Calculated properties

orthorhombic SrZrO3 (space group #62); HSE06+BSE; reflectance (589 nm): 13.52 %; optical constant n at 589 nm: 2.163
ZrCu2Sn (10-10) surface (space group #194), t_film = 3.7 Å; HSE06 (remark: doubtful: it includes the strain energy of another functional's geometry); γ_surf: 1.7 J m-2
In4Al2NP5 (space group #6), Sn_P (site 4 of 5), site fraction 1/10; LDA (remark: doubtful); cell spin magnetic moment: 0.217 Bohr magnetons; maximum atom-resolved spin moment: 0.048 Bohr magnetons
WMo4Se10 (space group Cm); r2SCAN+SOC (remark: doubtful); average electron effective mass: 0.58 m_0
La2ScZn (space group P4mm); SOGGA; density of states within about 0.4 eV of the Fermi energy: 1.290 states/eV per atom
Zr2NiAu3Al2 (space group P3m1), neutral Al-on-Ni antisite, 32-atom cell, from the pure elements; HSE06 (remark: doubtful: it includes the strain energy of another functional's geometry); formation enthalpy: 0.8 eV
Rb2PdH6 (space group #225), Sr_Rb, site fraction 1/8; HSE06 (remark: doubtful); cell spin magnetic moment: 0.250 Bohr magnetons; maximum atom-resolved spin moment: 0.014 Bohr magnetons
Sr2AgZn4Ga3 (space group P-4m2); GAM; density of states within about 0.4 eV of the Fermi energy: 0.443 states/eV per atom
Ca2In2S5 (space group #164); rVV10; directional harmonic mean hole mass ⟨1/mh*⟩⁻¹: 0.617 m_0; VRH shear modulus G: 16.67 GPa; E_Hill: 44.12 GPa; stiffness matrix element C11: 75.92 GPa; stiffness matrix element C12: 33.82 GPa
VAgAl2 (110) surface (space group #123), t_film = 3.9 Å; vdW-DF-C09 (remark: doubtful: it includes the strain energy of another functional's geometry); γ_surf: 1.8 J m-2
InAlAsSb (space group #156), Al_Sb^{×}, 36-site supercell; CAM-B3LYP (remark: doubtful); computed largest gap near EF: 2.568 eV; computed energy gap between occupied and unoccupied states: 2.568 eV; cell spin magnetic moment: 0.000 Bohr magnetons
In3Bi3Te2Se4 (space group #1); optB88-vdW (remark: doubtful: it includes the strain energy of another functional's geometry); formation energy from the elements: -0.3 eV atom⁻¹
CsBeBr3 (space group #12), Te_Br (5-fold site), site fraction 1/24; MS-B86bl; computed largest gap near EF: 3.535 eV; computed energy gap between occupied and unoccupied states: 0.784 eV
Au3Ag (space group #194); r2SCAN+rVV10 (remark: doubtful: it includes the strain energy of another functional's geometry); formation energy from the elements: 0.0 eV atom⁻¹
CaZnPH (space group R-3m), (11-20) surface, 4.0 Å film; PBEsol; IP: 4.4 eV
La3Ni4Si2 (space group C2/m), (010) surface, 8.0 Å film; SevenNet-0 (machine-learned potential); γ_surf: 1.1 J m-2